Simulation summary

Pb2ScNbO6 [Amm2]
functional: DFT-PBE
directional harmonic mean hole mass ⟨1/m_h*⟩⁻¹: 0.593 m_e

KAuBr₂ [P3̄m1]
functional: DFT-PBE
directional harmonic mean hole mass ⟨1/m_h*⟩⁻¹: 1.050 m_e

Ag3Bi2SbS6 [P-3m1]
functional: RPBE+D3
directional harmonic mean hole mass ⟨1/m_h*⟩⁻¹: 0.293 m_e

CdPbSeTe [P3m1]
functional: DFT (r2SCAN)
directional harmonic mean hole mass ⟨1/m_h*⟩⁻¹: 0.518 m_e

Pb₂P₂S₇ [C2], -1% axial strain in the [001] direction
functional: mBJ
directional harmonic mean hole mass ⟨1/m_h*⟩⁻¹: 1.169 m_e

Y₂GeSiO₇ [Cm]
functional: DFT-PBE
remark: doubtful
directional harmonic mean hole mass ⟨1/m_h*⟩⁻¹: 2.858 m_e

ordered InSe₀.₂₅S₀.₇₅ [Pm]
functional: DFT (LDA)
directional harmonic mean hole mass ⟨1/m_h*⟩⁻¹: 0.272 m_e

ordered Sb₂S₁.₅Se₁.₅ [Pmc2₁]
functional: PBE+D3(BJ)
directional harmonic mean hole mass ⟨1/m_h*⟩⁻¹: 0.606 m_e

TlO₄Cl [F4̄3m], +2.25% biaxial strain parallel to (110)
functional: DFT-PBE
remark: doubtful
directional harmonic mean hole mass ⟨1/m_h*⟩⁻¹: 3.412 m_e

InAlO₃ [R32]
functional: DFT (LDA)
remark: doubtful
directional harmonic mean hole mass ⟨1/m_h*⟩⁻¹: 1.716 m_e

ordered ScGa₀.₅Al₀.₅O₃ [P6̄m2]
functional: rVV10
directional harmonic mean hole mass ⟨1/m_h*⟩⁻¹: 1.179 m_e

PbHfMoO₆ [F4̄3m]
functional: DFT-PBE
remark: doubtful
directional harmonic mean hole mass ⟨1/m_h*⟩⁻¹: 1.769 m_e

CdMnSeTe [Cm]
functional: DFT (r2SCAN)
remark: doubtful
directional harmonic mean hole mass ⟨1/m_h*⟩⁻¹: 0.444 m_e

K2SnWO6 [Fm-3m]
functional: LAK
remark: doubtful
directional harmonic mean hole mass ⟨1/m_h*⟩⁻¹: 1.455 m_e

BeZnS₂ [R3m], +1% biaxial strain parallel to (0001)
functional: AM05
directional harmonic mean hole mass ⟨1/m_h*⟩⁻¹: 0.473 m_e
strain energy: 1.891 meV per atom
half-trace of the in-plane stress tensor (compression negative): 1.804 GPa

MgGaAlO₄ [Imma]
functional: DFT (LDA)
directional harmonic mean hole mass ⟨1/m_h*⟩⁻¹: 1.614 m_e

MgMnO₂ [C2/m]
functional: DFT (r2SCAN)
remark: doubtful
directional harmonic mean hole mass ⟨1/m_h*⟩⁻¹: 1.796 m_e

LuAl₃O₆ [R3], -1.6% axial strain in the [11̄00] direction
functional: DFT (r2SCAN)
remark: doubtful
directional harmonic mean hole mass ⟨1/m_h*⟩⁻¹: 2.443 m_e

wurtzite MgSe [P63mc], +1.8% shear strain between [0001] and [11-20]
functional: GLLB-SC
directional harmonic mean hole mass ⟨1/m_h*⟩⁻¹: 0.679 m_e

ordered Al₀.₇₅In₀.₂₅P [P4̄3m], +1% biaxial strain parallel to (001)
functional: DFT-PBEsol
directional harmonic mean hole mass ⟨1/m_h*⟩⁻¹: 0.354 m_e
strain energy: 1.497 meV per atom
half-trace of the in-plane stress tensor (compression negative): 1.114 GPa

YInAl₂N₄ [Cm]
functional: vdW-DF2
directional harmonic mean hole mass ⟨1/m_h*⟩⁻¹: 0.709 m_e

HfTi3O8 [Pm], -2% biaxial strain in the (001) plane
functional: SCAN
remark: doubtful
directional harmonic mean hole mass ⟨1/m_h*⟩⁻¹: 3.760 m_e

ordered InGa₀.₅Al₀.₅O₃ [P6̄m2], +0.8% axial strain in the [0001] direction
functional: optB88-vdW
directional harmonic mean hole mass ⟨1/m_h*⟩⁻¹: 1.868 m_e

ordered PbS₀.₃₇₅Se₀.₆₂₅ [Pm], +1.6% biaxial strain in (001), no Poisson relaxation
functional: optB88-vdW
directional harmonic mean hole mass ⟨1/m_h*⟩⁻¹: 0.163 m_e